Within r2SCAN, the (100) surface of matlockite-type SrFBr in P4/nmm (10.4 Å film) is found to have an average nearest-neighbour interatomic distance of 2.678 Å, a film thickness (nucleus to nucleus) of 8.749 Å and a minimum nearest-neighbour distance of 2.400 Å.

Within LDA, hexagonal Re3Co(10-10) surface in P6_3/mmc, no. 194 (13.8 Å slab) is found to have an average nearest-neighbour interatomic distance of 2.590 Å, a film thickness (nucleus to nucleus) of 12.05 Å and a minimum nearest-neighbour distance of 2.523 Å.

Within PBE, orthorhombic indium antimonide(010) surface in Pmmn, no. 59 (12.0 Å slab) is found to have an average nearest-neighbour interatomic distance of 3.081 Å, a film thickness (nucleus to nucleus) of 9.787 Å and a minimum nearest-neighbour distance of 3.080 Å.

Within PBE+D3(BJ), a freestanding sheet of trigonal HfSeTe in P3m1, no. 156 (2L) is found to have an average nearest-neighbour interatomic distance of 2.738 Å, a height difference Δz between the highest and lowest atoms of 9.771 Å and an average interlayer spacing of 6.397 Å.

orthorhombic HfTiGe2(010) surface in Amm2, no. 38 (5.6 Å slab) was studied in LDA, where its average nearest-neighbour interatomic distance equals 2.639 Å, its film thickness (nucleus to nucleus) equals 4.052 Å and its minimum nearest-neighbour distance equals 2.560 Å.

The (100) surface of InAlO3 in C2/m (18.9 Å film) was studied in PBEsol, where its average nearest-neighbour interatomic distance equals 1.852 Å, its film thickness (nucleus to nucleus) equals 16.77 Å and its minimum nearest-neighbour distance equals 1.758 Å.

Within r2SCAN, orthorhombic MgZn4S5(100) surface in Imm2, no. 44 (5.7 Å slab) is found to have an average nearest-neighbour interatomic distance of 2.287 Å, a film thickness (nucleus to nucleus) of 4.141 Å and a minimum nearest-neighbour distance of 2.247 Å.

A film, in (0001) orientation, of aluminum oxide (about 13 Å thick, with gallium in place of the outermost aluminum) was studied in PBEsol, where its average nearest-neighbour interatomic distance equals 1.833 Å, its height difference Δz between the highest and lowest atoms equals 11.25 Å and its distance from a substituted site to the nearest host atom in the film equals 1.760 Å.

A film, in (001) orientation, of aluminum nitride (about 8 Å thick, with indium in place of the outermost aluminum) was studied in r2SCAN, where its average nearest-neighbour interatomic distance equals 2.020 Å, its height difference Δz between the highest and lowest atoms equals 6.876 Å and its distance from a substituted site to the nearest host atom in the film equals 2.024 Å.

Within PBE, the (11-20) surface of GaAlNAs in R3m (7.1 Å film) is found to have an average nearest-neighbour interatomic distance of 2.039 Å, a film thickness (nucleus to nucleus) of 6.713 Å and a minimum nearest-neighbour distance of 1.854 Å.

A (001) film of Ru2Al3 (about 7 Å thick, with Co for the outermost Al) was studied in PBE, where its average nearest-neighbour interatomic distance equals 2.541 Å, its height difference Δz between the highest and lowest atoms equals 5.383 Å and its distance from a substituted site to the nearest host atom in the film equals 2.516 Å.

hexagonal ZrWN2(11-20) surface in P-6m2, no. 187 (7.3 Å slab) was studied in PBE, where its average nearest-neighbour interatomic distance equals 2.094 Å, its film thickness (nucleus to nucleus) equals 6.181 Å and its minimum nearest-neighbour distance equals 2.028 Å.

The (110) surface of AgCuAl2 in P4mm (4.0 Å film) was studied in LDA, where its average nearest-neighbour interatomic distance equals 2.566 Å, its film thickness (nucleus to nucleus) equals 2.117 Å and its minimum nearest-neighbour distance equals 2.448 Å.

rhombohedral PbSiGe2(11-20) surface in R3m, no. 160 (10.6 Å slab) was studied in PBE, where its average nearest-neighbour interatomic distance equals 2.514 Å, its film thickness (nucleus to nucleus) equals 9.698 Å and its minimum nearest-neighbour distance equals 2.422 Å.

tetragonal CoGa2(001) surface in P4/mmm, no. 123 (17.1 Å slab) was studied in PBE, where its average nearest-neighbour interatomic distance equals 2.506 Å, its film thickness (nucleus to nucleus) equals 14.46 Å and its minimum nearest-neighbour distance equals 2.499 Å.

rock-salt niobium monocarbide(001) surface in Fm-3m, no. 225 (11.2 Å slab) was studied in PBE, where its average nearest-neighbour interatomic distance equals 2.187 Å, its film thickness (nucleus to nucleus) equals 9.072 Å and its minimum nearest-neighbour distance equals 2.104 Å.

A film, in (10-10) orientation, of CrGeTe2 (~11 Å thick, indexed on the ordered crystal's axes, outermost Te replaced by S) was studied in PBE, where its average nearest-neighbour interatomic distance equals 2.609 Å, its height difference Δz between the highest and lowest atoms equals 8.853 Å and its distance from a substituted site to the nearest host atom in the film equals 2.316 Å.

Within PBEsol, monoclinic HfTiGe2Si2(100) surface in C2, no. 5 (4.4 Å slab) is found to have an average nearest-neighbour interatomic distance of 2.544 Å, a film thickness (nucleus to nucleus) of 2.905 Å and a minimum nearest-neighbour distance of 2.505 Å.

Within PBEsol, bcc tungsten(110) surface (6.7 Å slab) is found to have an average nearest-neighbour interatomic distance of 2.678 Å, a film thickness (nucleus to nucleus) of 4.328 Å and a minimum nearest-neighbour distance of 2.678 Å.

cubic Li2MgCd(110) surface in Fm-3m, no. 225 (9.5 Å slab) was studied in PBE, where its average nearest-neighbour interatomic distance equals 2.913 Å, its film thickness (nucleus to nucleus) equals 7.840 Å and its minimum nearest-neighbour distance equals 2.906 Å.

A freestanding sheet of ZrSn2Se6 was studied in r2SCAN, where its average nearest-neighbour interatomic distance equals 2.703 Å, its height difference Δz between the highest and lowest atoms equals 3.174 Å, its cell parameter a equals 3.824 Å, its unit-cell edge length b equals 20.02 Å and its average distance between Se and its 3 nearest neighbours equals 2.717 Å.

monoclinic lutetium niobate(001) surface in P2_1, no. 4 (5.3 Å slab) was studied in PBE, where its average nearest-neighbour interatomic distance equals 2.015 Å, its film thickness (nucleus to nucleus) equals 4.293 Å and its minimum nearest-neighbour distance equals 1.940 Å.

Within PBEsol, cubic TaMo(110) surface in Pm-3m, no. 221 (18.1 Å slab) is found to have an average nearest-neighbour interatomic distance of 2.738 Å, a film thickness (nucleus to nucleus) of 15.76 Å and a minimum nearest-neighbour distance of 2.692 Å.

rhombohedral NiAg(10-10) surface in R-3m, no. 166 (6.2 Å slab) was studied in PBEsol, where its average nearest-neighbour interatomic distance equals 2.493 Å, its film thickness (nucleus to nucleus) equals 5.144 Å and its minimum nearest-neighbour distance equals 2.359 Å.

Within PBEsol, a film, in (110) orientation, of Mn2PdNi (~8 Å thick, indexed on the ordered crystal's axes, outermost Mn replaced by V) is found to have an average nearest-neighbour interatomic distance of 2.469 Å, a height difference Δz between the highest and lowest atoms of 6.104 Å and a distance from a substituted site to the nearest host atom in the film of 2.445 Å.

Within PBEsol, hexagonal tantalum carbide(10-10) surface in P6_3mc, no. 186 (5.9 Å slab) is found to have an average nearest-neighbour interatomic distance of 2.021 Å, a film thickness (nucleus to nucleus) of 4.798 Å and a minimum nearest-neighbour distance of 1.941 Å.

tetragonal thorium digermanide(110) surface in I4_1/amd, no. 141 (5.7 Å slab) was studied in r2SCAN, where its average nearest-neighbour interatomic distance equals 2.657 Å, its film thickness (nucleus to nucleus) equals 3.968 Å and its minimum nearest-neighbour distance equals 2.471 Å.

The (010) surface of RuNiGe2 in Pmn21 (11.3 Å film) was studied in PBE, where its average nearest-neighbour interatomic distance equals 2.417 Å, its film thickness (nucleus to nucleus) equals 10.32 Å and its minimum nearest-neighbour distance equals 2.392 Å.

Within PBEsol, rhombohedral Sn4GeS3Te2(010) surface in R3m, no. 160 (8.3 Å slab) is found to have an average nearest-neighbour interatomic distance of 2.669 Å, a film thickness (nucleus to nucleus) of 6.798 Å and a minimum nearest-neighbour distance of 2.398 Å.

Within PBE, a film, in (0001) orientation, of copper (about 15 Å thick, with palladium in place of the outermost copper) is found to have an average nearest-neighbour interatomic distance of 2.568 Å, a height difference Δz between the highest and lowest atoms of 12.78 Å and a distance from a substituted site to the nearest host atom in the film of 2.665 Å.

trigonal GaAl2As3(11-20) surface in P3m1, no. 156 (4.0 Å slab) was studied in PBEsol, where its average nearest-neighbour interatomic distance equals 2.394 Å, its film thickness (nucleus to nucleus) equals 2.498 Å and its minimum nearest-neighbour distance equals 2.391 Å.

The (010) surface of TiSi in Cmmm (12.4 Å film) was studied in PBEsol, where its average nearest-neighbour interatomic distance equals 2.620 Å, its film thickness (nucleus to nucleus) equals 10.47 Å and its minimum nearest-neighbour distance equals 2.619 Å.